Simulation summary

With the Boltzmann equation for a metal (on r2SCAN's electron-phonon coupling, with PBEsol's spin-orbit correction), we obtain for AcMg₂Ag₄ (I4/mmm) (spin-orbit: if heavy) a phonon-limited resistivity at 300 K in r2SCAN, with any correction for spin-orbit coupling of 19.02 μΩ cm, a phonon-limited resistivity at 300 K along the best direction in r2SCAN, with any correction for spin-orbit coupling of 17.91 μΩ cm, a ratio of the highest to the lowest resistivity by direction in r2SCAN, with any correction for spin-orbit coupling of 1.10, a mean free path of electrons at 300 K in r2SCAN, with any correction for spin-orbit coupling of 8.1 nm, a Drude lifetime of the electrons at 300 K of 10.6 fs and a resistivity at 300 K of a square wire 8 nm wide in r2SCAN, with any correction for spin-orbit coupling of 31.9 μΩ cm.

Calculations on LiPt₄Te₄ (R3̄m) (spin-orbit: if heavy) with the Boltzmann equation for a metal (on r2SCAN's electron-phonon coupling, with PBEsol's spin-orbit correction) yield a phonon-limited resistivity at 300 K in r2SCAN, with any correction for spin-orbit coupling of 20.39 μΩ cm, a phonon-limited resistivity at 300 K along the best direction of 16.00 μΩ cm, a ratio of the highest to the lowest resistivity by direction of 2.82, a mean free path of electrons at 300 K in r2SCAN, with any correction for spin-orbit coupling of 8.6 nm, a Drude lifetime of the electrons at 300 K in r2SCAN, with any correction for spin-orbit coupling of 12.0 fs and a resistivity at 300 K of a square wire 8 nm wide in r2SCAN, with any correction for spin-orbit coupling of 30.9 μΩ cm.

With phonons alone in r2SCAN, at 300 K, we obtain for ScGe (scandium monogermanide) (Pnma) (spin-orbit: if heavy) a phonon-limited resistivity at 300 K in r2SCAN, with any correction for spin-orbit coupling of 21.56 μΩ cm and a mean free path of electrons at 300 K in r2SCAN, with any correction for spin-orbit coupling of 8.8 nm.

With phonons alone in r2SCAN, at 300 K, we obtain for CoNi₂Si₆ (Immm) (spin-orbit: if heavy) a phonon-limited resistivity at 300 K in r2SCAN, with any correction for spin-orbit coupling of 5.90 μΩ cm and a mean free path of electrons at 300 K of 33.1 nm.

With phonons alone in r2SCAN, at 300 K, we obtain for Y4As3Se (Pm-3m) (spin-orbit: if heavy) a phonon-limited resistivity at 300 K in r2SCAN, with any correction for spin-orbit coupling of 19.10 μΩ cm and a mean free path of electrons at 300 K in r2SCAN, with any correction for spin-orbit coupling of 14.9 nm.

With phonons alone in r2SCAN, at 300 K, we obtain for NaCa₂C₆S₂ (R3m) (spin-orbit: if heavy) a phonon-limited resistivity at 300 K in r2SCAN, with any correction for spin-orbit coupling of 10.21 μΩ cm and a mean free path of electrons at 300 K in r2SCAN, with any correction for spin-orbit coupling of 29.9 nm.

Calculations on Rb₃Au₃Zn₄ (P3̄m1) (spin-orbit: if heavy) with the Boltzmann equation for a metal (on r2SCAN's electron-phonon coupling, with PBEsol's spin-orbit correction) yield a phonon-limited resistivity at 300 K in r2SCAN, with any correction for spin-orbit coupling of 28.26 μΩ cm, a phonon-limited resistivity at 300 K along the best direction of 18.92 μΩ cm, a ratio of the highest to the lowest resistivity by direction of 118.28, a mean free path of electrons at 300 K in r2SCAN, with any correction for spin-orbit coupling of 9.1 nm, a Drude lifetime of the electrons at 300 K in r2SCAN, with any correction for spin-orbit coupling of 9.3 fs and a resistivity at 300 K of a square wire 8 nm wide in r2SCAN, with any correction for spin-orbit coupling of 30.6 μΩ cm.

Calculations on Ti₃Nb₂N₄ (P3̄m1) (spin-orbit: if heavy) with phonons alone in r2SCAN, at 300 K yield a phonon-limited resistivity at 300 K in r2SCAN, with any correction for spin-orbit coupling of 31.66 μΩ cm and a mean free path of electrons at 300 K in r2SCAN, with any correction for spin-orbit coupling of 3.5 nm.